First-principles data

A Ga atom (bonded to 4 O at 1.82 to 1.88 Å) (the lower in coupling of 2 such) in amorphous InGaZnO4 (defect-free, quenched sample 1) was studied in r2SCAN (remark: such values missed their lab check; a learned potential made the glass), where its ⁷¹Ga NMR quadrupolar coupling parameter C_Q equals 10.0 MHz and its asymmetry η_Q of the quadrupole coupling tensor equals 0.66.

A Ga atom (bonded to 5 O at 1.83 to 2.14 Å) in a-In–Ga–Zn–O with cation ratio In:Ga:Zn = 1:3:2 (defect-free, quenched sample 7) was studied in r2SCAN with semicore states (remark: such values missed their lab check; a learned potential made the glass), where its ⁷¹Ga NMR quadrupolar coupling parameter C_Q equals 22.7 MHz.

A Ga atom (with a share of the trapped electrons; neighbours O at 1.87, 1.91 and 1.96 Å; nearest metal In at 2.73 Å; 4.15 Å from the defect) at interstitial H (charge -1; as a hydroxyl; nearest metals Ga at 2.4 Å, Zn at 2.6 Å, In at 2.7 Å, In at 2.7 Å and Zn at 3.0 Å) in a-In–Ga–Zn–O with cation ratio In:Ga:Zn = 1:3:6 was studied in r2SCAN (remark: such values missed their lab check; a learned potential made the glass; metals trap two of the electrons, and in HSE06 such forms are almost never as stable as charge +1), where its ⁷¹Ga NMR quadrupolar coupling parameter C_Q equals 17.1 MHz and its asymmetry η_Q of the quadrupole coupling tensor equals 0.60.

Within LAK on r2SCAN geometries, a Ga atom (bonded to 4 O at 1.82 to 1.89 Å) (the 2nd highest in coupling of 3 such) in amorphous Ga-Zn oxide (Ga:Zn = 1:1) (defect-free, quenched sample 1) (remark: such values missed their lab check; a learned potential made the glass) is found to have a ⁷¹Ga NMR quadrupolar coupling parameter C_Q of -15.3 MHz.

A Ga atom (bonded to 4 O at 1.85 to 1.87 Å) in amorphous Ga2O3 (defect-free, quenched sample 1) was studied in r2SCAN with semicore states (remark: such values missed their lab check; a learned potential made the glass; the sign means little, as η is near 1), where its ⁷¹Ga NMR quadrupolar coupling parameter C_Q equals 21.5 MHz.

Within HSE06 on r2SCAN geometries, a Ga atom (bonded to 5 O at 1.87 to 2.03 Å) in a-In–Ga–Zn–O with cation ratio In:Ga:Zn = 2:3:1 (defect-free, quenched sample 1) (remark: such values missed their lab check; a learned potential made the glass) is found to have a ⁷¹Ga NMR quadrupolar coupling parameter C_Q of 28.4 MHz.

Within LAK on r2SCAN geometries, a Ga atom (bonded to 4 O; to 5 O without the defect; 3.69 Å from the defect) at interstitial H (charge -1; as a hydroxyl; nearest metals Ga at 2.3 Å, In at 2.5 Å, In at 2.7 Å, In at 2.9 Å and Zn at 3.2 Å) in a-In–Ga–Zn–O with cation ratio In:Ga:Zn = 2:2:1 (remark: such values missed their lab check; a learned potential made the glass; metals trap two of the electrons, and in HSE06 such forms are almost never as stable as charge +1) is found to have a ⁷¹Ga NMR quadrupolar coupling parameter C_Q of -17.4 MHz.

A Ga atom (with a share of the trapped electrons; neighbours O at 1.88, 1.92 and 1.93 Å; nearest metal Ga at 2.57 Å; 1.58 Å from the defect) at an O vacancy (charge 0; the missing O was bonded to 3 Ga; nearest metals Ga at 1.6 Å, Ga at 1.7 Å, Ga at 2.4 Å, Ga at 2.8 Å and Zn at 3.1 Å) in amorphous Ga-Zn-O with Ga:Zn = 2:1 was studied in HSE06 on r2SCAN geometries (remark: such values missed their lab check; a learned potential made the glass; includes a lasting rearrangement of the glass), where its ⁷¹Ga NMR quadrupolar coupling parameter C_Q equals -14.8 MHz and its asymmetry η_Q of the quadrupole coupling tensor equals 0.26.

A Ga atom (bonded to 4 O; 2.75 Å from the defect) at interstitial H (charge -1; as a hydroxyl; nearest metals Zn at 2.5 Å, Ga at 2.8 Å, In at 2.8 Å, In at 3.0 Å and In at 3.0 Å) in amorphous In-Ga-Zn oxide (In:Ga:Zn = 2:1:1) was studied in r2SCAN (remark: such values missed their lab check; a learned potential made the glass; it may ionize in a larger cell; metals trap two of the electrons, and in HSE06 such forms are almost never as stable as charge +1), where its ⁷¹Ga NMR quadrupolar coupling parameter C_Q equals -18.7 MHz and its asymmetry η_Q of the quadrupole coupling tensor equals 0.53.

A Ga atom (bonded to 5 O at 1.89 to 2.08 Å) in amorphous In-Ga-Zn oxide (In:Ga:Zn = 1:1:2) (defect-free, quenched sample 2) was studied in r2SCAN (remark: such values missed their lab check; a learned potential made the glass), where its ⁷¹Ga NMR quadrupolar coupling parameter C_Q equals -11.1 MHz and its asymmetry η_Q of the quadrupole coupling tensor equals 0.73.